Crystal & Symmetry & Case & Functional & Remark & Result & observed \\
\hline
Al₄CuPt₂ & C2/m, no. 12 & - & HSEsol & - & density of states within about 0.2 eV of the Fermi level 0.236 states/eV per atom & - \\
In₃La₄Mg & R-3m, no. 166 & - & HSE & - & density of states within about 0.2 eV of the Fermi level 0.505 states/eV per atom & - \\
GeMoW₂ & Ama2, no. 40 & in the unit cell of MoCr₂Ge & r²SCAN & - & density of states within about 0.2 eV of the Fermi level 0.370 states/eV per atom & - \\
Pb2HgSnTe4 & P2/m & - & r²SCAN & - & density of states within about 0.2 eV of the Fermi level 0.218 states/eV per atom & - \\
GePt₄Se₅ & R-3m, no. 166 & - & r2SCAN+SOC & doubtful & density of states within about 0.2 eV of the Fermi level 0.464 states/eV per atom & - \\
GaO₆V₂ & C2/m, no. 12 & - & optB88-vdW & - & density of states within about 0.2 eV of the Fermi level 0.405 states/eV per atom; spin polarisation near the Fermi level 91.48 %; largest spin moment on one atom 0.489 μB & - \\
Cu₃Rh & I4/mmm, no. 139 & +3.6% shear deformation between [100] and [001] & r²SCAN & - & density of states within about 0.2 eV of the Fermi level 0.594 states/eV per atom; mean Fermi velocity 2.252 10⁵ m/s; energy relative to the unstrained cell 4.867 meV/atom; shear stress 3.515 GPa & - \\
V3Pd2Pt & P4/mmm & +2.4% uniaxial strain along [110] & r²SCAN & - & density of states within about 0.2 eV of the Fermi level 0.818 states/eV per atom; energy relative to the unstrained cell 4.190 meV/atom; uniaxial stress, positive in tension 4.027 GPa & - \\
CrLaSi & P4/nmm, no. 129 & - & GGA-PBEsol & - & density of states within about 0.2 eV of the Fermi level 0.840 states/eV per atom; spin polarisation near the Fermi level -34.47 %; largest spin moment on one atom 2.246 μB & - \\
YPd2Zn3 & P6/mmm & on the lattice of YPd2Al3 & r2SCAN+D3(BJ) & - & density of states within about 0.2 eV of the Fermi level 0.545 states/eV per atom & - \\
GeMn₆Si₃ & R3m, no. 160 & at p = 6 GPa & SOGGA & - & density of states within about 0.2 eV of the Fermi level 0.921 states/eV per atom; spin polarisation near the Fermi level 62.86 %; largest spin moment on one atom 1.001 μB & - \\
CaRhCoP2 & I-4m2 & +1.5% biaxial strain in the (100) plane, other dimensions held & GGA-PBEsol & doubtful: the average over energy may be far from the value at the Fermi level itself, and can even change the other way & density of states within about 0.2 eV of the Fermi level 0.626 states/eV per atom & - \\
InBP2 & P3m1 & +1.5% biaxial strain in the (0001) plane & r²SCAN & - & density of states within about 0.2 eV of the Fermi level 0.067 states/eV per atom; energy relative to the unstrained cell 4.004 meV/atom; mean in-plane stress, positive in tension 2.502 GPa & - \\
BaTiP2 & R-3m & on the lattice of BaHfP2 & HSE & - & density of states within about 0.2 eV of the Fermi level 0.122 states/eV per atom & - \\
Ni3O & P6322 & on the lattice of Ni3N & r²SCAN & - & density of states within about 0.2 eV of the Fermi level 0.869 states/eV per atom; spin polarisation near the Fermi level -75.83 %; largest spin moment on one atom 0.894 μB & - \\
rock-salt AsIn & - & in the unit cell of InP & r²SCAN & - & density of states within about 0.2 eV of the Fermi level 0.472 states/eV per atom; mean Fermi velocity 8.505 10⁵ m/s; shear modulus (Hill average) 42.39 GPa; Young's modulus (Hill average) 113.2 GPa; elastic constant C11 232.4 GPa; elastic constant C12 55.74 GPa & unstrained AsIn (F-43m): Young's modulus = 74 GPa; unstrained AsIn (zincblende, F-43m): shear modulus = 31.4 GPa (isotropic polycrystal average) \\